First-principles data

Formula, Space group, Method, Result
RbH3, "R3m, no. 160", HSE06, calculated minimum direct band gap 4.52 eV; calculated band gap with SOC 4.37 eV
AgPt2Mg3, "Cmmm, no. 65", r2SCAN, Pt 5d partial density of states at the Fermi level per eV per Pt atom 0.17; Ag 4d partial density of states at the Fermi level per eV per Ag atom 0.028
Zn2LaBaGe2, "P-3m1, no. 164", r2SCAN, mean imaginary part of the interband dielectric function from 800 to 2500 nm 12
GaCu2Ni6, "P42/mnm, no. 136", r2SCAN, modulus of the gallium nuclear quadrupole coupling e²Qq/h 7.71 MHz; highest Ga NQR frequency 3.97 MHz
Ni3Cu, R-3m, r2SCAN, ρλ along the worst axis 7.46 ×10⁻¹⁶ Ω m²; transport spin polarisation 41 %
Au7La3Ge4, "C2/m, no. 12", r2SCAN, ω_p 2.84 eV; Fermi-surface rms average of v_F 4.28 ×10⁵ m/s; ρ_0 × λ 28.3 ×10⁻¹⁶ Ω m²; minimum unscreened plasma frequency 2.28 eV; maximum plasma energy ħω_p 3.53 eV; product of bulk resistivity and mean free path (ρ_0λ) along the optimal axis 18.7 ×10⁻¹⁶ Ω m²
Zn4Au3Rh, "P4/mmm, no. 123", r2SCAN, NN Rh–Zn separation 2.59 Å; NN Au–Zn separation 2.72 Å
Sn6V6Zr, "P6/mmm, no. 191", r2SCAN, average QTAIM charge of Zr 1.37 e; average QTAIM charge of V 0.55 e; average QTAIM charge of Sn -0.78 e